Calculated properties

1. W diffusion along the Σ5 (210)[001] symmetric tilt grain boundary in bcc Mo: DFT-PBEsol (remark: the same calculation in r2SCAN missed its lab check) ΔE_sub of W relative to the most stable W state there 0.00 eV, energy of interstitial or interstitialcy W above the most favourable W configuration there 2.13 eV